* shorted metal-ferroelectric-metal structure of Pca2_1 Hf0.5Zr0.5O2(001) with Ti-terminated TiN(111) as top and bottom electrodes, thickness 8 cation planes, ordered alloy, NaCl-type TiN strained to the film, abrupt single-domain model, cubic fluorite as the polarization reference, top interface with 1/2 additional F per outermost cation, polarization up (toward the top): LDA on r2SCAN+rVV10 geometries (remark: not checked against measurements; sensitive to spin; the reference film became distorted at an interface) shift of the top interface's electron barrier from the stoichiometric interface's 0.35 eV
* a shorted capacitor of polar (Pca21) HfO2 (001) between W(110) electrodes, 8 cation planes thick, bcc W strained to fit the film, abrupt single-domain model, polarization counted from cubic fluorite, with 1/2 N added for each outermost cation at its top interface, polarized toward the top interface: r2SCAN+rVV10 (remark: not checked against measurements) shift of the top interface's electron barrier from the stoichiometric interface's -0.39 eV
* short-circuited Pt(111)/wurtzite AlN(0001)/Pt(111) capacitor, 8 cation planes thick, fcc Pt strained to fit the film, single domain, with 1/3 F added for each outermost cation at its top interface, polarized away from the top interface: RPBE on r2SCAN+rVV10 geometries (remark: not checked against measurements; an interface reacted; an electrode reconstructed in the reference capacitor) shift of the top interface's electron barrier from the stoichiometric interface's -0.39 eV
* tetragonal P4mm BaTiO3(001) ferroelectric capacitor with Pt(001) electrodes under short-circuit boundary conditions, 17 cation planes, TiO2-terminated, fcc Pt strained to the film, abrupt single-domain model, Nb in place of all the outermost cations at the top interface, polarized toward the top interface: PBEsol on r2SCAN+rVV10 geometries (remark: not checked against measurements; a band edge may be pinned at the Fermi level; carriers spilled into the film in r2SCAN+rVV10, so barriers and fields reflect a pinned band edge, not the interface in the reference capacitor) shift of the top interface's electron barrier from the stoichiometric interface's 0.80 eV
* a shorted capacitor of polar (Pca21) HfO2 (111) between Ru(0001) electrodes, 6 cation planes thick, hcp Ru strained to fit the film, abrupt single-domain model, polarization counted from cubic fluorite, with 1/2 O added for each outermost cation at its top interface, polarized toward the top interface: TASK on r2SCAN+rVV10 geometries (remark: not checked against measurements) shift of the top interface's electron barrier from the stoichiometric interface's 0.53 eV
* shorted metal-ferroelectric-metal structure of Pca2_1 ZrO2(001) with Ti-terminated TiN(111) as top and bottom electrodes, 8 cation planes thick, rock-salt TiN strained to fit the film, abrupt single-domain model, polarization counted from cubic fluorite, with 1/2 N added for each outermost cation at its top interface, polarized away from the top interface: PBEsol on r2SCAN+rVV10 geometries (remark: not checked against measurements; a band edge is near the Fermi level in r2SCAN+rVV10, so carriers may spill into the film; electrons in the film probably pin an interface's barrier; a band edge is near the Fermi level in r2SCAN+rVV10, so carriers may spill into the film in the reference capacitor; electrons in the film probably pin an interface's barrier in the reference capacitor) shift of the top interface's electron barrier from the stoichiometric interface's 0.10 eV
* short-circuited Mo(110)/wurtzite Al0.67Sc0.33N(0001)/Mo(110) capacitor, 8 cation planes thick, ordered alloy with zigzag chains of the rarer cation, bcc Mo strained to fit the film, single domain, with Si in place of all the outermost cations at its top interface, polarized toward the top interface: r2SCAN+rVV10 (remark: not checked against measurements) shift of the top interface's electron barrier from the stoichiometric interface's 0.62 eV
* shorted FeCAP made of (001)-oriented Pca21 Hf0.5Zr0.5O2 and W(110) electrodes, 8 cation planes thick, ordered alloy, bcc W strained to fit the film, abrupt single-domain model, polarization counted from cubic fluorite, with Hf in place of all the outermost cations at its top interface, polarized toward the top interface: PBEsol on r2SCAN+rVV10 geometries (remark: not checked against measurements) shift of the top interface's electron barrier from the stoichiometric interface's -0.05 eV